Computed values

* Sn on pristine free-standing 1L h-BN (single atom): r²SCAN+rVV10 (remark: not checked against measurements; assumes that the spin changes freely) ΔE‡ for passage through the sheet, relative to the landing site 8.81 eV
* Al at the coincidence interface of Ir(111) with Si-terminated 3C-SiC(111), one solute atom per 0.77 nm², matched at 4:3 surface cells, rotated by 30°, SiC strained by 1.9% and 1.9%: DFT-PBEsol (remark: not checked against measurements; an idealized interface, with no sites tried inside the SiC) lowest segregation energy, referenced to a substitutional site in bulk Ir (negative values favour segregation) -0.29 eV
* hydroxylated m-HfO2(001) with 7.6 bridging OH/nm², band of the O-H stretch of OH bonded to two Hf (one mode per cell) at the reacting site after the step O-H* + HfCl4 → O-HfCl3* + HCl, supercell cross-section 1.1 nm²: r²SCAN+rVV10 (remark: such values missed their lab check in r2SCAN+rVV10; the product may have lower forms) ω_harm 3821 1/cm, ν_anh (Morse estimate) 3633 1/cm, harmonic wavenumber ν̃ of the deuterated analogue (D instead of H) 2782 1/cm
* diamond cubic Si [Fd-3m], C on Si's site next to interstitial H, charge 0, spin 1/2, about C3v symmetry, nucleus: H with 1 C at 1.12 Å, part of the defect, 2.14 Å from the atom with the most spin: DFT-HSE06 ¹H principal hyperfine coupling constant (smallest in magnitude) 7.51 MHz, ¹H hyperfine parameter A2 (principal values ordered by magnitude) -45.1 MHz, largest-magnitude eigenvalue of A(¹H) -45.1 MHz
* Al(CH3)2 on Al/Rh-terminated RhAl(110): optB88-vdW//rev-vdW-DF2 (remark: the same calculation in rev-vdW-DF2 missed its lab check) formation energy with Al(s), CH4(g) and H2(g) as reference states -0.20 eV
* layered hexagonal (held flat) GaN with Mg on 4.17% of the cation sites and O on 4.17% of the anion sites, stress-free, one quasi-random Ga46Mg2N46O2 cell: DFT-r2SCAN (remark: the same calculation in HSE06 missed its lab check) calculated electronic band gap (counting any defect levels) 1.9 eV
* bare amorphous InGaZnO4, surface Ga atom (bonded to 3 O, and to N of the adsorbate; 1.1 Å below the adsorbate-free surface's top heavy atom) beside intact adsorbed SiH(NMe2)3, coverage 0.86 per nm²: PBEsol ΔSCF on r²SCAN+rVV10 geometries (remark: its lab check passed, but had no case like this; one small patch, and a learned potential made the glass; at best metastable, as a reacted form is lower; a bond of the surface opens) XPS chemical shift of Ga 2p3/2 from the substrate component 0.57 eV
* CH3CH2CH2_ad → CH3CH2CH_ad + H_ad on the (010) facet of ScSi terminated by both Sc and Si (axis lengths c < a < b): harmonic transition-state theory on r²SCAN+rVV10//rev-vdW-DF2 (remark: the same calculation in rev-vdW-DF2 missed its lab check on barriers; the program warned about an electronic state) base-10 logarithm of the forward reaction rate constant in s⁻¹ at 200 °C -3.8, base-10 logarithm of the forward reaction rate constant in s⁻¹ at 300 °C -0.8, base-10 logarithm of the forward reaction rate constant in s⁻¹ at 400 °C 1.3, log10 of the backward rate constant in site⁻¹ s⁻¹ at 300 °C and unit coverages 5.3
* interstitial H near the interface of amorphous HfO2 on amorphous InGaZn4O7, 5.8 Å into the amorphous HfO2 from interface 2, bonded to 1 O at charge +1, bonded to 2 Hf at charge -1: TASK (remark: one site in one model; one charge is only metastable; its depth differs with its charge; the same calculation in HSE06 missed its lab check) defect level (+1/0) above EV of a-InGaZn4O7 5.30 eV, defect level (+1/-1) above EV of a-InGaZn4O7 3.30 eV
* reaction Al(Me-amd)(CH3)2* → Al(Me-amd)(CH3)* + CH3* on Ni(111), Me-amd: N,N'-dimethylacetamidinate: harmonic transition-state theory on RPBE//rev-vdW-DF2 log10 of the backward rate constant in site⁻¹ s⁻¹ at 300 °C and unit coverages 9.6, reactive sticking coefficient at 300 °C (log10) -14.0
* MoOF adsorbed on Mo(110) with an N precoverage of 7.1 nm⁻², cell cross-section 1.12 nm^2: rev-vdW-DF2 (remark: this method missed its lab check on clean surfaces; the layer rearranges into a higher form than its reference, and a lower one may exist) surface binding energy of the adsorbate, Eb (negative if bound) -5.10 eV, adsorption energy difference from the bare surface (positive if weaker) 0.50 eV
* rhombohedral LaAlO3 [R-3c, No. 167], Ti at an interstitial site (Ti_i): DD-RSH-CAM (remark: a lower state may be missing; the guest may have taken a host atom's site; less sure for a partly filled d or f shell; r2SCAN misplaces the host's 4f levels; the host's gap may be too wide; this method missed its lab check) transition level ε(+4/+2) measured from the VBM 3.88 eV, transition level ε(+4/+2) measured down from the CBM 2.50 eV
* bcc W, H_i migration, path: the lowest for long-range travel: DFT-r2SCAN (remark: the same calculation in PBEsol missed its lab check) lowest eigenvalue of the saddle-point elastic dipole tensor relative to the orientation-averaged ground state (positive for lattice expansion) -2.3 eV, second-largest eigenvalue of the migration dipole tensor P_sad − ⟨Pgs⟩, ground state averaged over its orientations, positive sign for dilation 0.5 eV, largest principal value of the saddle-point elastic dipole tensor relative to the orientationally averaged ground-state dipole tensor (positive for lattice expansion) 2.7 eV
* gaseous Rh(Me-amd)(cod), name: (1,5-cyclooctadiene)(N,N'-dimethylacetamidinato)rhodium: ωB97M-V//ωB97X-D3(BJ) (remark: not checked against measurements; the ion is at best metastable) adiabatic electron affinity (EA_a) -0.31 eV, negative-ion vertical detachment energy 0.56 eV
* P21/c ZrO2 with 6.25% of the cations replaced by Sc, charge-balanced by O vacancies at 1.56% site concentration, in-plane lattice fixed to the polar phase's (001) plane at -1% biaxial strain, most stable orientation of this phase, one Zr30Sc2O63 special quasirandom structure: DFT-PBEsol (remark: not checked against measurements) pseudocubic short-axis length 4.999 Å, intermediate edge length of the pseudocubic cell 5.194 Å, length of the longest pseudocubic cell edge 5.330 Å
* layered hexagonal AlN alloyed with Gd (8.33% of the cation sublattice), flat layers imposed, wz (0001) in-plane lattice, ε∥ = -1%, 1 SQS, Al44Gd4N48: r²SCAN+rVV10 (remark: not checked against measurements) lattice parameter a 3.137 Å, unit-cell edge c 4.633 Å
* gaseous WH5⁺, triplet, rearranged, cation of: tungsten pentahydride: B2GP-PLYP-D3(BJ)//ωB97X-D3(BJ) S–T gap E_singlet − E_triplet (without ZPVE) 0.16 eV
* conversion of the ring species cyclo[CCH(O)CHCHCHCH]* to cyclo[CCCH(O)CHCHCH]* with release of H* onto Ru(10-11): harmonic transition-state theory on r²SCAN+rVV10//rev-vdW-DF2 (remark: the same calculation in rev-vdW-DF2 missed its lab check on barriers) base-10 logarithm of the forward reaction rate constant in s⁻¹ at 200 °C 9.0, base-10 logarithm of the forward reaction rate constant in s⁻¹ at 300 °C 9.8, base-10 logarithm of the forward reaction rate constant in s⁻¹ at 400 °C 10.3, log10 of the backward rate constant in site⁻¹ s⁻¹ at 300 °C and unit coverages 8.0
* Mo3Si [Pm-3n, No. 223], (210) surface, outer planes as cut: Mo/Mo4Si/Mo/Si at depths of 0.0/0.5/1.1/1.6 Å: optB88-vdW//rev-vdW-DF2 (remark: not checked against measurements) surface energy σ (at mid-range chemical potentials) 3.0 J/m²
* polar orthorhombic Hf0.75Zr0.25O2 (space group Pca2₁), unstressed, one Hf24Zr8O64 special quasi-random structure, single-domain, long axis labelled 1, positive 3 along the polarization relative to the fluorite parent phase: DFT-HSE06 (remark: not checked against measurements) second-order elastic constant C44 98 GPa, second-order elastic constant C55 90 GPa, second-order elastic constant C66 133 GPa
* Ge-doped polar orthorhombic Hf0.25Zr0.75O2 (Pca2₁) with Ge on 6.25% of cation sites, unstressed, one Zr23Hf7Ge2O64 special quasi-random structure, single-domain, long axis labelled 1, positive 3 along the polarization relative to the fluorite parent phase: r²SCAN+rVV10 clamped-ion e33 0.59 C/m2, piezoelectric tensor component e33, internal-displacement contribution -2.42 C/m2, clamped-ion elastic modulus C33 440 GPa
* the reaction Ni(CH2CHCH2)(CH2CHCH)* → Ni(CH2CHCH2)* + CH2CHCH* on Si-terminated NiSi2(111): rev-vdW-DF2 Ni–C distance in the transition state, breaking bond 2.13 Å, imaginary frequency of the transition state (magnitude, rigid slab) 78 1/cm, net atomic Bader charges summed over the adsorbate in the transition state -1.79 e, ZPE difference between transition state and initial state 0.00 eV
* amorphous WO3 with 4.1 OH per nm² (a model of tungsten's native oxide), reaction Ru(EtCp)2 → Ru(EtCp)* + EtCp* (Ru(EtCp)2 = bis(ethylcyclopentadienyl)ruthenium), 1.46 nm² cell, gas at 10 Pa: transition-state theory on r²SCAN+rVV10 (remark: this method missed its lab check on sticking probabilities; a higher saddle may lie on the way; one patch of a glass that a learned potential made; the saddle covers only part of the step; with estimated vibrations) log10 of the attempt frequency for reaction from the adsorbed state in s⁻¹ at 250 °C 12.8, log k (base 10, k in s⁻¹) for the surface reaction from the adsorbed state at 250 °C -13.3
* amorphous oxide with a metal composition of In:Ga:Zn = 2:1:1, O atom (bonded to 2 In and 2 Zn; to 2 In and 1 Zn without the defect; 2.66 Å from the defect) at an O vacancy holding one H (charge -1; as H on metal; the missing O was bonded to 3 In and 1 Zn; nearest metals Ga at 1.6 Å, In at 1.7 Å, In at 2.4 Å, Zn at 3.0 Å and In at 3.6 Å): DFT-r2SCAN (remark: not checked against measurements; a learned potential made the glass; metals trap two of the electrons, and in HSE06 such forms are almost never as stable as charge +1; without the cell's charged background, about 0.2 eV higher per unit of positive charge; with the core hole its sign may differ) O 1s binding energy shift without final-state effects, relative to the O average in the defect-free film -0.63 eV, O 1s binding energy shift in the initial-state approximation, relative to the same atom without the defect 0.10 eV